Simulation summary

With revTPSS, we obtain for hexagonal perovskite MgCsCl3 ((0001) plane strained biaxially by -3%) a strain energy of 6.279 meV/atom and a mean in-plane stress (negative in compression) of -1.145 GPa. With MACE-MPA-0 (machine-learned potential), we obtain for SnGe3Te4 (C2/m) (-3.6% uniaxial strain along [100]) a strain energy of 4.651 meV/atom and a uniaxial tensile stress (negative in compression) of -1.413 GPa. With PET-OMAD-S (machine-learned potential), we obtain for PTaO4 (Cmmm, #65) (uniaxial [010] strain of +3%, laterally clamped) a strain energy of 17.75 meV/atom and a uniaxial tensile stress (negative in compression) of 19.03 GPa. With PBEsol, we obtain for Ge2SeTe (Cm, #8) (under +2.4% shear between [100] and [010]) (remark: doubtful: a label or description may not fit the structure that was computed) a strain energy of 1.038 meV/atom and a shear stress τ of 0.595 GPa. Calculations on CsSn2Cl5 (I4/mcm) (+2% biaxial strain in the (001) plane, other dimensions held) with PET-OMat-S (machine-learned potential) yield a strain energy of 2.081 meV/atom and a mean in-plane stress (negative in compression) of 0.471 GPa. Calculations on MgCdC2S6 (R-3, #148) (under biaxial strain of +1% in the (0001) plane, other dimensions fixed) with PET-MAD-S 1.6 (machine-learned potential) yield a strain energy of 1.735 meV/atom and a mean in-plane stress (negative in compression) of 1.411 GPa. With PET-MAD-S 1.6 (machine-learned potential), we obtain for Ti3Hf2N5 (C2/m, #12) ((001) plane strained biaxially by -1%) a strain energy of 3.354 meV/atom and a mean in-plane stress (negative in compression) of -5.168 GPa. Calculations on BeTeO4 (I-4) (+5.4% shear strain between [100] and [001]) with CHGNet 0.3.0 (machine-learned potential) yield a strain energy of 0.557 meV/atom and a shear stress τ of 0.304 GPa. With PBEsol, we obtain for In8P3As5 (Pm, #6) (under biaxial strain of +2% in the (001) plane, other dimensions fixed) a strain energy of 9.075 meV/atom and a mean in-plane stress (negative in compression) of 2.563 GPa. Calculations on Al2PAs (R3m, #160) (+0.75% strain applied along the [11-20] axis) with PBE yield a strain energy of 0.422 meV/atom and a uniaxial tensile stress (negative in compression) of 0.843 GPa. With MS2, we obtain for Ti2LaNaO6 (I-42m, #121) ((001) plane strained biaxially by -1.2%) a strain energy of 3.764 meV/atom and a mean in-plane stress (negative in compression) of -4.226 GPa. With PET-OMat-S (machine-learned potential), we obtain for a 2D sheet of WNbTe4 (+3% in-plane uniaxial strain perpendicular to the shortest lattice vector) a strain energy of 5.189 meV/atom and an in-plane uniaxial stress (+ tensile, − compressive) of 1.452 N/m. Calculations on SnPbSbCl (R3m, #160) (under biaxial strain of +2% in the (0001) plane, other dimensions fixed) with r2SCAN yield a strain energy of 6.260 meV/atom and a mean in-plane stress (negative in compression) of 1.600 GPa. Calculations on h-BN (+2.4% strain applied along the [1-100] axis) with r2SCAN+rVV10 yield a strain energy of 13.17 meV/atom and a uniaxial tensile stress (negative in compression) of 20.25 GPa. With PBE, we obtain for Ba2OI2 (Cmmm, #65) (uniaxial [010] strain of +2%, laterally clamped) a strain energy of 1.207 meV/atom and a uniaxial tensile stress (negative in compression) of 0.610 GPa. Calculations on SnSi7 (R3) (-4.5% biaxial strain in the (11-20) plane, other dimensions held) with PBEsol yield a strain energy of 54.63 meV/atom and a mean in-plane stress (negative in compression) of -10.71 GPa.